| formula | symmetry | case | method | remark | result |
|---|---|---|---|---|---|
| the aqueous cleavage of the Si-N bond of SiF3-NHSiH3 (a cluster model of silicon nitride) by H3PO4 with H3O⁺ | - | 3 further explicit waters, etchant at 1 mol/L, its parts already together, associative path | ωB97M-V/C-PCM//B3LYP-D4 | this method missed its lab check; ωB97M-V's Si-N barriers are far below those from measured etch rates | Gibbs energy barrier at 25 °C (largest rise from the reactants or any minimum reached first) 60.9 kJ/mol; log10 of the Eyring rate per bond in s⁻¹ (25 °C, 1 mol/L of preassociated etchant) 2.1 |
| ordered Hf0.5Zr0.5O2 | Pc | Hf-site Ga (Ga_Hf), polar orthorhombic phase, Hf and Zr in alternate (001) planes, charge +1, spin 1, about C1 symmetry, nucleus: Hf with 7 O at 2.02 to 2.23 Å, 3.76 Å from the atom with the most spin | DD-PBE0 on HSE06 geometries | a lower, rearranged state exists | net spin on the atom (in its Voronoi cell) -0.017 electrons |
| α-cristobalite SiO2(101) slab with single (Q3) silanols at a coverage of 4.9 nm⁻² | - | N atom (in a molecule with no bond to the surface; bonded to 2 C and Hf; one of 4 alike) of intact adsorbed Hf(NEtMe)4, coverage 0.61 per nm² | r²SCAN ΔSCF on r²SCAN+rVV10 geometries | not checked against measurements; at best metastable, as a reacted form is lower | core-level N 1s binding-energy shift (relative to N bonded to 2 C and Hf in gaseous Hf(NEtMe)4) 0.24 eV; initial-state part of the N 1s shift (relative to N bonded to 2 C and Hf in gaseous Hf(NEtMe)4) 0.70 eV; final-state (screening) part of the N 1s shift (relative to N bonded to 2 C and Hf in gaseous Hf(NEtMe)4) -0.46 eV |
| Ne–Nb pair (neutral atoms, isolated) | - | lowest electronic state found | scalar-relativistic r²SCAN | - | highest occupied orbital energy (0.5 Å apart) -2.75 eV; highest occupied orbital energy (0.6 Å apart) -3.24 eV; highest occupied orbital energy (0.7 Å apart) -3.51 eV; highest occupied orbital energy (0.8 Å apart) -3.27 eV; highest occupied orbital energy (0.9 Å apart) -3.99 eV; highest occupied orbital energy (1 Å apart) -3.97 eV |
| 3C-SiC | F-43m | Pt on C's site, charge +2 | PBEsol | from a small supercell, whose images affect the defect strongly | distance from Pt to Si (the 4 nearest Si) 2.23 Å; stretching force constant between Pt and Si (the 4 nearest Si) 15.5 eV/Å² |
| H/Ru(0001) (1 ML, fcc hollow) | - | C atom (in C6H19N2Si, which has no bond to the surface; bonded to 3 H and Si; C-Si 1.87 Å) of reacted SiMe2(NMe2)2 (turned into C6H19N2Si (with H from the slab, with no bond to the surface)), coverage 0.99 per nm² | RPBE ΔSCF on r²SCAN+rVV10 geometries | not checked against measurements; other products may be lower; a charge-transfer final state, so the main line may lie higher | core-level C 1s binding-energy shift (relative to C bonded to 3 H and Si in gaseous SiMe2(NMe2)2, after adding the adsorbate-free surface's work function) 1.41 eV |
| hydroxylated monoclinic ZrO2(-111) with 4.5 bridging OH nm⁻² | - | reaction [C6H5N]H* + Ru(EtCp)2 → [C6H5N]Ru(EtCp)* + EtCpH (Ru(EtCp)2 = bis(ethylcyclopentadienyl)ruthenium) at a full inhibitor layer of aniline (bound by aniline + OH* → C6H6N* + H2O; 2.3 per nm²), less one molecule per cell,, 1.33 nm² cell, gas at 10 Pa | transition-state theory on HSE06-D3(BJ)//r²SCAN+rVV10 | not checked against measurements; with estimated vibrations | log10 of the net rate per site in s⁻¹, ignoring competing reactions (150 °C) -25.8; log10 of the net rate per site in s⁻¹, ignoring competing reactions (250 °C) -19.7; log10 of the net rate per site in s⁻¹, ignoring competing reactions (350 °C) -16.8 |
| amorphous InGaZnO_x (In/Ga/Zn molar ratio 1/1/4) | - | Zn atom (bonded to 5 O; to 4 O without the defect; 2.74 Å from the defect) at interstitial H (charge +1; as a hydroxyl; nearest metals Zn at 2.3 Å, Zn at 2.4 Å, Zn at 2.4 Å, Zn at 2.6 Å and Zn at 2.7 Å) | r2SCAN | not checked against measurements; a learned potential made the glass; includes a lasting rearrangement of the glass; without the cell's charged background, about 0.2 eV higher per unit of positive charge; with the core hole its sign may differ | initial-state Zn 1s binding-energy shift (relative to its element's mean in the defect-free film) -0.06 eV; initial-state Zn 1s binding-energy shift (relative to the same atom without the defect) -0.05 eV |
| glassy InGaZnO4 | - | Ga atom (bonded to 4 O and 1 H; to 4 O without the defect; 1.75 Å from the defect) at an O vacancy holding two H (charge 0; as two H on metals; the missing O was bonded to 2 Ga and 1 Zn; nearest metals Ga at 1.9 Å, Zn at 2.1 Å, Ga at 2.5 Å, Ga at 3.1 Å and Zn at 3.4 Å) | HSE06 on r²SCAN geometries | such values missed their lab check; a learned potential made the glass; the sign means little, as η is near 1 | quadrupole coupling C_Q of ⁷¹Ga 18.4 MHz |
| bilayer of H-MoSTe (S-Mo-Te from the bottom) on WSe2 midway between AbA BcB and AbA CaC stacking | - | sites lettered from the bottom, anions in capitals, strained to a common lattice | rev-vdW-DF2 | not checked against measurements; sensitive to the choice of valence shells | energy relative to AbA BcB stacking 23.68 meV per unit cell; interlayer spacing between the facing atomic planes 3.154 Å |
| the reaction Rh(EtCp)(cod)* + O* → Rh(cyclo[CH2CH2CHCHCH2CHCHCH])(EtCp)* + OH* on Rh(111) | - | cod: 1,5-cyclooctadiene | optB88-vdW//rev-vdW-DF2 | the same calculation in rev-vdW-DF2 missed its lab check | activation barrier from the separately adsorbed reactants 1.37 eV |
| reaction Me-amd* → CH3NC(CH3)NCH2* + H* on Co/Si-terminated CoSi(100) | - | Me-amd: N,N'-dimethylacetamidinate | RPBE//rev-vdW-DF2 | not checked against measurements | reaction energy (each species adsorbed separately) 0.50 eV |
| hydroxylated α-Al2O3(0001), with 15.3 bridging OH per nm² | - | band of the O-C stretch of CH3 bonded to O (the lower in wavenumber of 2 such; 2 modes per cell) at the reacting site after the step O-H* + Hf(OMe)4 → O-Hf(OMe)3* + MeOH, 1.4 nm² cell | rev-vdW-DF2 | such values missed their lab check in r2SCAN+rVV10; the product may have lower forms | harmonic wavenumber (intensity-weighted mean) 1080 cm-1 |
| elementary step SiCl2CH3* → SiClCH3* + Cl* on Si-terminated MoSi2(10-11) (hexagonal phase) | - | - | harmonic transition-state theory on r²SCAN+rVV10//rev-vdW-DF2 | the same calculation in rev-vdW-DF2 missed its lab check on barriers | log10 of the forward rate constant in s⁻¹ (200 °C) 9.4; log10 of the forward rate constant in s⁻¹ (300 °C) 9.9; log10 of the forward rate constant in s⁻¹ (400 °C) 10.2; log10 of the backward rate constant in s⁻¹ (300 °C, per site at unit coverages) 3.4 |
| H interstitial near the Al2O3/Al0.25Ga0.75N(0001) interface | - | 2.4 Å into the amorphous Al2O3 from interface 1, the Ga face, (0001), of Al0.25Ga0.75N against Al2O3, bonded to 1 O at charge +1, bonded to 3 Al at charge -1 | HSE06 | one site in one model; a metastable level; this method missed its lab check | transition level above valence band of Al0.25Ga0.75N (0/-1) 1.37 eV; transition level below conduction band of Al0.25Ga0.75N (0/-1) 2.35 eV; transition level above valence band of amorphous Al2O3 (0/-1) 1.79 eV; transition level below conduction band of amorphous Al2O3 (0/-1) 3.65 eV |
| tetragonal (P42/nmc) Hf0.5Zr0.5O2:Ca with Ca at a cation-site fraction of 3.12% and compensating V_O at an O-site fraction of 1.56% | - | clamped to the polar phase's (111) plane at -1% biaxial strain, in its own lowest orientation, one quasi-random Zr16Hf15CaO63 cell | PBEsol | the same calculation in r2SCAN+rVV10 missed its lab check; the tetragonal cell is distorted, and is tetragonal only on average | energy relative to the polar Pca21 film 26.1 meV per formula unit |
| Al–Pd pair (neutral atoms, isolated) | - | lowest electronic state found | scalar-relativistic r²SCAN | - | highest occupied orbital energy (1.8 Å apart) -4.11 eV; highest occupied orbital energy (2 Å apart) -4.20 eV |
| bare Cu(100) | - | ordered monolayer of the phosphonic acid C18H39O3P (R-PO(OH)2 → RPO3* + H2, R = octadecyl) | optB88-vdW on rev-vdW-DF2 geometries | this kind of calculation missed its lab check | packing density with the lowest energy per molecule (out of 3.94, 4.51 and 5.26) 3.94 molecules/nm² |
| clean Ir(111) | - | C atom (bonded to O and 2 C, and to Ir of the surface; C-O 1.39 Å, C-C 1.49 to 1.53 Å, C-surface Ir 2.15 Å) of intact adsorbed hexafluoroacetylacetone (enol), coverage 0.98 per nm² | RPBE ΔSCF on r²SCAN+rVV10 geometries | not checked against measurements | core-level C 1s binding-energy shift (relative to C bonded to O and 2 C in gaseous Hhfac, 1.23, 1.43 and 1.54 Å from its heavy neighbours, after adding the adsorbate-free surface's work function) -3.37 eV |
| bare, unpassivated (110) NiAl | - | O atom (bonded to C and Al, and to Al of the surface) of intact adsorbed AlMe2(OiPr), coverage 1.08 per nm² | PBEsol ΔSCF on r²SCAN+rVV10 geometries | not checked against measurements | core-level O 1s binding-energy shift (relative to O bonded to C and Al in gaseous AlMe2(OiPr), after adding the adsorbate-free surface's work function) -0.44 eV |
| barium-doped ZrO2, monoclinic P21/c polymorph, 3.12% cation-site substitution, 1.56% of O sites vacant as compensation | - | clamped to the polar phase's (001) plane at -2% biaxial strain, in its own lowest orientation, one quasi-random Zr31BaO63 cell | r²SCAN+rVV10 | - | mean Born effective charge of Ba 2.92 e; mean Born effective charge of Zr 5.30 e; mean Born effective charge of O -2.65 e |
| zinc-blende SiGe | F-43m | P on Si's site next to a vacancy of Si, an ordered alloy, charge 0, spin 1/2, about C1 symmetry, nucleus: Ge with 1 P at 2.44 Å and 2 Si at 2.48 to 2.49 Å, 3.48 Å from the atom with the most spin | DD-PBE0 on HSE06 geometries | the ground state is unsure | net spin on the atom (in its Voronoi cell) 0.032 electrons |
| diamond cubic Si | Fd-3m | Bi at a substitutional site paired with B at a substitutional site (Bi_Si–B_Si), charge 0, atom: B with 3 Si at 2.06 to 2.07 Å and 1 Bi at 2.40 Å, part of the defect | HSE06 ΔSCF on r²SCAN geometries | such values missed their lab check, which had only other elements; one k-point can split like atoms by about 0.3 eV | core-level B 1s binding-energy shift (relative to B on Si's site at charge -1) 0.71 eV |
| LiAg2Ge | Fm-3m | averaged over orientations, single crystal with fully diffuse surfaces | r²SCAN + a Boltzmann size-effect model | not checked against measurements; its bulk resistivity comes from a calculation that missed its lab check; the phonons aren't converged | thin-film resistivity at 295 K (5 nm thick) 24.4 μΩ cm; thin-film resistivity at 295 K (10 nm thick) 18.9 μΩ cm; thin-film resistivity at 295 K (20 nm thick) 16.0 μΩ cm; thin-film resistivity at 295 K (50 nm thick) 14.3 μΩ cm |